Compound, Space group, Functional, Result
Cu5 Si2 Te7, "C2, no. 5", r2SCAN+rVV10, silicon electric field gradient (V_zz) 1.83 ×10²¹ V/m²; silicon electric field gradient (EFG) asymmetry parameter 0.10
Ca2 Ni3 Zn2, "C2/m, no. 12", DFT-r2SCAN, calcium electric field gradient (V_zz) 2.97 ×10²¹ V/m²; calcium electric field gradient (EFG) asymmetry parameter 0.30; magnitude of e²qQ/h at the Ca site 2.93 MHz; highest pure quadrupole resonance frequency of calcium 0.622 MHz; zinc electric field gradient (V_zz) -4.93 ×10²¹ V/m²; zinc electric field gradient (EFG) asymmetry parameter 0.83
Ga1 Ni8 Y3, "R3m, no. 160", DFT-r2SCAN, gallium electric field gradient (V_zz) -1.90 ×10²¹ V/m²; gallium electric field gradient (EFG) asymmetry parameter 0.00; magnitude of e²qQ/h at the Ga site 7.85 MHz; highest pure quadrupole resonance frequency of gallium 3.93 MHz
RbInCrCl6, C2, r2SCAN+U+rVV10, rubidium electric field gradient (V_zz) -2.85 ×10²¹ V/m²; rubidium electric field gradient (EFG) asymmetry parameter 0.02; magnitude of e²qQ/h at the Rb site 9.19 MHz; highest pure quadrupole resonance frequency of rubidium 4.60 MHz; indium electric field gradient (V_zz) 4.02 ×10²¹ V/m²; indium electric field gradient (EFG) asymmetry parameter 0.81
Ca3 Ni2 Zn7, "R-3m, no. 166", DFT-r2SCAN, nickel electric field gradient (V_zz) 1.11 ×10²¹ V/m²; nickel electric field gradient (EFG) asymmetry parameter 0.00; magnitude of e²qQ/h at the Ni site 4.35 MHz; highest pure quadrupole resonance frequency of nickel 2.17 MHz
As1 Cl1 Hg2, "Pmma, no. 51", r2SCAN+rVV10, arsenic electric field gradient (V_zz) 5.54 ×10²¹ V/m²; arsenic electric field gradient (EFG) asymmetry parameter 0.53; magnitude of e²qQ/h at the As site 41.7 MHz; highest pure quadrupole resonance frequency of arsenic 21.8 MHz; chlorine electric field gradient (V_zz) 7.96 ×10²¹ V/m²; chlorine electric field gradient (EFG) asymmetry parameter 0.19
Al1 Mo1 Zr2, "P4/mmm, no. 123", DFT-r2SCAN, zirconium electric field gradient (V_zz) 2.90 ×10²¹ V/m²; zirconium electric field gradient (EFG) asymmetry parameter 0.00; magnitude of e²qQ/h at the Zr site 12.3 MHz; highest pure quadrupole resonance frequency of zirconium 3.70 MHz; molybdenum electric field gradient (V_zz) 5.01 ×10²¹ V/m²; molybdenum electric field gradient (EFG) asymmetry parameter 0.00
Ge3 Nb1 Ta4, "I4/mcm, no. 140", DFT-r2SCAN, tantalum electric field gradient (V_zz) -5.42 ×10²¹ V/m²; tantalum electric field gradient (EFG) asymmetry parameter 0.07; magnitude of e²qQ/h at the Ta site 416 MHz; highest pure quadrupole resonance frequency of tantalum 89.0 MHz; niobium electric field gradient (V_zz) -2.81 ×10²¹ V/m²; niobium electric field gradient (EFG) asymmetry parameter 0.00
As1 Cu1 O5 Ru1, "P-1, no. 2", DFT-r2SCAN, copper electric field gradient (V_zz) -6.72 ×10²¹ V/m²; copper electric field gradient (EFG) asymmetry parameter 0.69; magnitude of e²qQ/h at the Cu site 35.8 MHz; highest pure quadrupole resonance frequency of copper 19.2 MHz; arsenic electric field gradient (V_zz) -4.51 ×10²¹ V/m²; arsenic electric field gradient (EFG) asymmetry parameter 0.39
Ag3 Bi3 Se8 Zr1, "R-3m, no. 166", r2SCAN+rVV10, silver electric field gradient (V_zz) -0.79 ×10²¹ V/m²; silver electric field gradient (EFG) asymmetry parameter 0.23; bismuth electric field gradient (V_zz) -3.42 ×10²¹ V/m²; bismuth electric field gradient (EFG) asymmetry parameter 0.51; magnitude of e²qQ/h at the Bi site 34.9 MHz; highest pure quadrupole resonance frequency of bismuth 5.70 MHz
Mg2PdGa6, C2/m, DFT-r2SCAN, magnesium electric field gradient (V_zz) 0.97 ×10²¹ V/m²; magnesium electric field gradient (EFG) asymmetry parameter 0.15; magnitude of e²qQ/h at the Mg site 4.64 MHz; highest pure quadrupole resonance frequency of magnesium 1.39 MHz; palladium electric field gradient (V_zz) -2.33 ×10²¹ V/m²; palladium electric field gradient (EFG) asymmetry parameter 0.03
As2 Ca1 Co3, "C2/m, no. 12", DFT-r2SCAN, calcium electric field gradient (V_zz) -1.31 ×10²¹ V/m²; calcium electric field gradient (EFG) asymmetry parameter 0.08; magnitude of e²qQ/h at the Ca site 1.29 MHz; highest pure quadrupole resonance frequency of calcium 0.277 MHz